DFT results

Calculations on Cr5SiB2 [I4/mcm, tetragonal] with DFT-r2SCAN yield a theoretical density of 6.15 g/cc, a signed distance to the hull of all other phases (positive above) of 27 meV/atom, a crystal binding energy relative to isolated atoms of 4.58 eV per atom and a density of states at the Fermi energy of 0.34 per eV per atom. Calculations on Mg2Ag3 [I4/mmm, tetragonal] with DFT-r2SCAN yield a theoretical density of 6.94 g/cc, a signed distance to the hull of all other phases (positive above) of 11 meV/atom, a crystal binding energy relative to isolated atoms of 2.57 eV per atom and a density of states at the Fermi energy of 0.27 per eV per atom. With r2SCAN+rVV10, we obtain for Ba5In2Sb6 [Pbam] a theoretical density of 5.53 g/cc, a signed distance to the hull of all other phases (positive above) of -13 meV/atom and a crystal binding energy relative to isolated atoms of 3.61 eV per atom. In the lab, it shows a density of 5.59 g/cm³ (orthorhombic, calculated from lattice parameters). Calculations on NaNiIO6 [P312] with r2SCAN+U yield a theoretical density of 4.62 g/cc.